{"formula": "Pt2SiGe", "sg": "Pmc21", "case": "(010) surface, 12.2 Å film", "xc": "PET-OMAD-S (machine-learned potential)", "surface energy [J/m2]": 1.86}
{"formula": "PbSO3 (lead sulfite)", "case": "two-dimensional (2D) nanosheet", "xc": "DFT-PBE", "hole mass (harmonic mean over directions) [m_e]": 4.488}
{"formula": "rhombohedral intermetallic SrHg", "sg": "R-3m, No. 166", "xc": "DFT-PBEsol", "density of states within about 0.4 eV of the Fermi level [states/eV per atom]": 0.648, "Drude plasma energy (mean over directions) [eV]": 5.160, "Drude plasma energy (in the basal plane) [eV]": 5.169, "Drude plasma energy (along c) [eV]": 5.142, "resistivity times mean free path, ρλ (mean over directions) [10⁻¹⁶ Ω m²]": 14.72, "resistivity times mean free path, ρλ (in the basal plane) [10⁻¹⁶ Ω m²]": 14.74}
{"formula": "monoclinic SeS (selenium monosulfide)", "sg": "C2, No. 5", "xc": "vdW-DF-cx", "bulk modulus [GPa]": 31}